At the r²SCAN level, K3AlTa4Si2O17 in C2/m shows a crystallographic density Dx of 6.61 g cm⁻³, an energy above the convex hull of competing phases of 85 meV/atom and a crystal binding energy relative to isolated atoms of 6.49 eV per atom. According to r²SCAN, HfNbMn4Al2 in P4/mmm, #123 has a crystallographic density Dx of 7.40 g cm⁻³, an energy above the convex hull of competing phases of 50 meV/atom, a crystal binding energy relative to isolated atoms of 4.33 eV per atom and a total density of states (TDOS) at EF of 0.70 per eV per atom. According to r²SCAN, GaSiO2(BO3) in P2_1/c, #14 has a crystallographic density Dx of 3.39 g cm⁻³, an energy above the convex hull of competing phases of 88 meV/atom and a crystal binding energy relative to isolated atoms of 6.00 eV per atom. At the r2SCAN+rVV10 level, RuIrTaSe6 in Pnma, #62 shows a crystallographic density Dx of 8.14 g cm⁻³, an energy above the convex hull of competing phases of 48 meV/atom and a crystal binding energy relative to isolated atoms of 4.95 eV per atom. At the r2SCAN+rVV10 level, Mg9N2Te6 in Fm-3m, #225 shows a crystallographic density Dx of 3.94 g cm⁻³ and a crystal binding energy relative to isolated atoms of 3.37 eV per atom. According to r2SCAN+U, CaFe2TeO6 in Cmc2_1, #36 has a crystallographic density Dx of 4.87 g cm⁻³. At the r²SCAN level, Ba2NiPdO4 in P2_1/m, #11 shows a crystallographic density Dx of 5.99 g cm⁻³, an energy above the convex hull of competing phases of 19 meV/atom and a crystal binding energy relative to isolated atoms of 4.94 eV per atom. According to r2SCAN+U, Ni2MnFeH2Te2O12 in P2_1, #4 has a crystallographic density Dx of 5.72 g cm⁻³ and an energy above the convex hull of competing phases of 37 meV/atom.